Task: estimate the HSE06 on r²SCAN geometries result for an O atom (bonded to 2 In and 2 Zn; 2.70 Å from the defect) at an O vacancy holding one H (charge +1; as H on metal; the missing O was bonded to 1 In, 1 Ga and 1 Zn; nearest metals Zn at 1.8 Å, In at 2.0 Å, Ga at 2.8 Å, Zn at 3.0 Å and Zn at 3.3 Å) in a-InGaZnO4 (low density, 5.24 g/cc) (remark: such values missed their lab check; a learned potential made the glass; the structure isn't a minimum in HSE06).
Answer: C_Q(¹⁷O) -1.77 MHz

Q: What does HSE06 on r²SCAN geometries give for an O atom (bonded to 3 In; 3.00 Å from the defect) (the lower in coupling of 2 such) at interstitial H (charge -1; as H on metal; nearest metals In at 1.8 Å, Ga at 2.7 Å, In at 2.9 Å, Ga at 3.3 Å and Ga at 3.7 Å) in a-InGaZnO (In:Ga:Zn = 2:2:1) (remark: such values missed their lab check; a learned potential made the glass; usually not the lowest form at this charge; includes a lasting rearrangement of the glass)?
A: The C_Q(¹⁷O) is 3.98 MHz.

Task: estimate the r²SCAN result for an O atom (bonded to 3 Ga; 2.83 Å from the defect) at an O vacancy holding one H (charge -1; as H on metal; the missing O was bonded to 3 Ga; nearest metals Ga at 1.6 Å, Ga at 1.8 Å, Ga at 2.1 Å, Ga at 3.4 Å and Ga at 3.4 Å) in amorphous Ga-Zn oxide (Ga:Zn = 5:1) (remark: such values missed their lab check; a learned potential made the glass; metals trap two of the electrons, and in HSE06 such forms are almost never as stable as charge +1).
Answer: C_Q(¹⁷O) 5.16 MHz and η (EFG) 0.17

Task: estimate the r²SCAN result for an O atom (bonded to 4 In; 3.44 Å from the defect) at an O vacancy (charge +2; the missing O was bonded to 3 In and 1 Zn; nearest metals In at 2.4 Å, In at 2.6 Å, Zn at 2.6 Å, In at 2.7 Å and In at 3.3 Å) in amorphous In-Ga-Zn oxide (In:Ga:Zn = 4:1:1) (remark: such values missed their lab check; a learned potential made the glass).
Answer: C_Q(¹⁷O) 3.35 MHz and η (EFG) 0.40

Task: estimate the LAK on r²SCAN geometries result for an O atom (bonded to 1 In, 1 Ga and 1 Zn; 2.91 Å from the defect) at an O vacancy holding one H (charge -1; as H on metal; the missing O was bonded to 2 In, 1 Ga and 1 Zn; nearest metals Ga at 1.9 Å, Zn at 1.9 Å, In at 2.1 Å, In at 2.3 Å and In at 3.7 Å) in a-InGaZnO (In:Ga:Zn = 3:1:2) (remark: such values missed their lab check; a learned potential made the glass; metals trap two of the electrons, and in HSE06 such forms are almost never as stable as charge +1).
Answer: C_Q(¹⁷O) 4.28 MHz

Q: What does LAK on r²SCAN geometries give for an O atom (bonded to 3 In; 3.05 Å from the defect) at an O vacancy (charge 0; the missing O was bonded to 3 In; nearest metals In at 1.7 Å, In at 2.0 Å, In at 2.6 Å, In at 3.8 Å and In at 3.8 Å) in In2O3 in the amorphous phase (remark: such values missed their lab check; a learned potential made the glass; it may ionize in a larger cell)?
A: The C_Q(¹⁷O) is 5.42 MHz.

Task: estimate the HSE06 on r²SCAN geometries result for an O atom (bonded to 2 In and 1 Zn at 1.91 to 2.09 Å) in a-InGaZnO (In:Ga:Zn = 2:1:1) (defect-free, melt-quenched sample 7) (remark: such values missed their lab check; a learned potential made the glass).
Answer: C_Q(¹⁷O) 4.65 MHz

Q: What does HSE06 on r²SCAN geometries give for an O atom (bonded to 2 In and 2 Zn; 3.91 Å from the defect) at interstitial H (charge +1; as a hydroxyl; nearest metals Zn at 2.4 Å, Zn at 2.5 Å, Zn at 2.6 Å, In at 2.7 Å and Zn at 2.8 Å) in amorphous In-Zn oxide (In:Zn = 1:3) (remark: such values missed their lab check; a learned potential made the glass; includes a lasting rearrangement of the glass)?
A: The C_Q(¹⁷O) is -2.09 MHz.